InGaZnO4 in the amorphous phase, O atom (bonded to 1 Ga and 2 Zn; to 1 In, 1 Ga and 2 Zn without the defect; 3.36 Å from the defect) at an O vacancy (charge +2; the missing O was bonded to 1 In, 1 Ga and 1 Zn; nearest metals In at 2.2 Å, Ga at 2.4 Å, Zn at 2.7 Å, Zn at 2.8 Å and In at 3.2 Å) | DFT-r2SCAN (remark: not checked against measurements; a learned potential made the glass; without the cell's charged background, about 0.2 eV higher per unit of positive charge; with the core hole its sign may differ) | initial-state O 1s binding-energy shift (relative to its element's mean in the defect-free film): -0.36 eV | initial-state O 1s binding-energy shift (relative to the same atom without the defect): -0.23 eV
amorphous oxide of Ga and Zn in the atomic ratio 5:1, O atom (bonded to 4 Ga; 2.78 Å from the defect) at an O vacancy holding one H (charge +1; as H on metal; the missing O was bonded to 2 Ga and 1 Zn; nearest metals Ga at 1.9 Å, Ga at 2.0 Å, Ga at 3.2 Å, Ga at 3.3 Å and Zn at 3.5 Å) | DFT-r2SCAN (remark: not checked against measurements; a learned potential made the glass; without the cell's charged background, about 0.2 eV higher per unit of positive charge; with the core hole its sign may differ) | initial-state O 1s binding-energy shift (relative to its element's mean in the defect-free film): 0.33 eV | initial-state O 1s binding-energy shift (relative to the same atom without the defect): 0.07 eV